Calculated properties

According to r²SCAN+rVV10, the etch step *HfCl2 + HCl(g) → *HfCl2-Cl + H (on 1 O) (HCl splitting its H-Cl bond) on chlorinated monoclinic HfO2 (-111) slab, with terminal Cl at 2.3 per nm² and bridging Cl at 6.9 per nm² (at a site where one Hf atom starts bonded to O at 1.98, O at 2.03, O at 2.06, O at 2.17, O at 2.31, Cl at 2.42, Cl at 2.73 Å, 1.31 nm² cell) (remark: includes the strain of a crowded layer) has a bond distance of the new Hf–Cl bond in the final state of 2.54 angstrom.